| Formula | Symmetry | Case | Method | Remark | Result |
|---|---|---|---|---|---|
| rhombohedral Mg₂In₂O₅ | R3m, #160 | ε = +3% along [0001], all other strain components zero | DFT-r2SCAN | - | wavenumber of the lowest-lying optical phonon at the Brillouin zone centre (negative if imaginary) 65.01 cm-1; mean clamped-ion dielectric constant 3.688; directionally averaged long-wavelength refractive index 1.920; signed birefringence (nε − nω) -0.053 |
| trigonal CGe₄Si | P3m1, #156 | - | DFT-r2SCAN | - | heat of formation 0.41 eV atom⁻¹ |
| rhombohedral Pb₃GeO₆ | R-3, #148 | - | MACE-MPA-0 (machine-learned potential) | - | incompressibility 116 GPa |
| cubic CaMgLaAg | F-43m, #216 | - | PET-MAD-S 1.6 (machine-learned potential) | without LO-TO splitting | maximum zone-center phonon frequency (no LO-TO splitting) 206 cm-1 |